HSEsol run on Y2NBi (space group P4/nmm), (100) surface, 9.0 Å film finished: calculated E_g = 0.69 eV
hybrid DFT (HSE06) run on GaAl3P2As2 (space group Cmm2) finished: calculated largest eigenvalue gap in the neighborhood of the Fermi level = 1.928 eV, calculated energy gap between occupied and unoccupied states = 1.928 eV
hybrid DFT (HSE06) run on Pt3Cu4 intermetallic (space group R3), Ni_Cu defect (site 1 of 2), 1 in 16 finished: density of electronic states g(E) within roughly 0.4 eV on either side of the Fermi level = 0.455 states/eV per atom
HSE12 run on Zn3Se2Te (space group Cc), (010) face, 18.4 Å film finished: conduction band minimum below the vacuum level = 3.48 eV
r²SCAN+rVV10 run on Rb2NaRhBr6 (rubidium sodium rhodium bromide) (space group P-3m1), neutral F_i defect, 30-atom cell, from the pure elements finished: E_f = -0.98 eV
GAM run on Lu3Au3Sb4 (lutetium gold antimonide) (space group I-43d), P_Sb defect, 1 in 16 finished: substitution energy = 0.41 eV
vdW-DF-cx run on TiPt5, (100) film, about 10 Å thick, with Ir for the outermost Pt finished: calculated E_g = 0.00 eV
hybrid DFT (HSE06) run on Be12Mo (space group I4/mmm), neutral Mo-on-Be antisite (12-fold site), 52-atom cell, Mo-rich (remark: doubtful: it includes the strain energy of another functional's geometry) finished: E_f = 3.51 eV
DFT (LDA) run on MgPb3S3Se (space group Cm), (010) surface, 6.1 Å film finished: E_vac − E_VBM = 4.89 eV
DFT (r2SCAN) run on Fe3As (space group Pm-3n), Si substituting for As, 1 in 8 finished: density of electronic states g(E) within roughly 0.4 eV on either side of the Fermi level = 0.512 states/eV per atom, spin polarisation of the electronic states near the Fermi level = -39.99 %, largest local spin magnetic moment μ_spin = 2.766 μB
OFR2 run on Sc6As2Te3Se (space group C2/m) finished: density of electronic states g(E) within roughly 0.4 eV on either side of the Fermi level = 0.522 states/eV per atom
DFT (LDA) run on TaNiP (tantalum nickel phosphide) (space group Pnma), (010) face, 7.1 Å film finished: electron work function = 4.76 eV
BEEF-vdW run on PtNiCu2 intermetallic (space group I4/mmm), Co_Ni defect, 1 in 8 finished: density of electronic states g(E) within roughly 0.4 eV on either side of the Fermi level = 1.242 states/eV per atom, largest local spin magnetic moment μ_spin = 1.850 μB
DFT (PBEsol) run on Ba2AgO4 (barium silver oxide) (space group I4/mmm), (001) face, 12.9 Å film finished: density of electronic states g(E) within roughly 0.2 eV on either side of the Fermi level = 0.303 states/eV per atom
DFT (r2SCAN) run on Ga2V2O7 (gallium vanadium oxide) (space group C2/m) finished: min. internuclear distance = 1.718 Å
hybrid DFT (HSE06) run on Na2YScSe4 (sodium yttrium scandium selenide) (space group P2/m), neutral V_Y defect, 32-atom cell finished: calculated largest eigenvalue gap in the neighborhood of the Fermi level = 1.920 eV, calculated energy gap between occupied and unoccupied states = 0.000 eV, total spin magnetic moment of the cell = 2.999 μB, largest local spin magnetic moment μ_spin = 0.378 μB
DFT (LDA) run on Ba4SrB3N6 (space group Im-3m), neutral V_Ba defect, 28-atom cell, from the pure elements finished: E_f = 0.71 eV
optPBE-vdW run on Ca2RuSi2 (calcium ruthenium silicide) (space group C2/m) finished: density of electronic states g(E) within roughly 0.2 eV on either side of the Fermi level = 0.522 states/eV per atom
DFT (PBEsol) run on Ni4ZnO5 (space group C2/m), (100) surface, 4.3 Å film (remark: not the ground state) finished: electron work function = 6.48 eV
MACE-MPA-0 (machine-learned potential) run on TaPt6Al intermetallic (space group P4/mmm), neutral V_Al defect, 32-atom cell, from the pure elements finished: E_f = 2.59 eV
MACE-MPA-0 (machine-learned potential) run on BaCuCrTe3 (barium copper chromium telluride) (space group P2_1/m) finished: frequency of the lowest Γ-point optical mode (negative values denote imaginary frequencies) = 35.05 1/cm
DFT (PBEsol) run on MnRh2Ga (space group P4/mmm), Li substituting for Ga, 1 in 8 finished: substitution energy = 1.14 eV
DFT (PBEsol) run on Nb4MoSi3 (niobium molybdenum silicide) (space group C2/c), Cr_Mo defect, 1 in 4 finished: density of electronic states g(E) within roughly 0.4 eV on either side of the Fermi level = 0.602 states/eV per atom
DFT (PBEsol) run on K2CeAg2S4 (potassium cerium silver sulfide) (space group C2/m) finished: atomic volume = 23.6 A^3/atom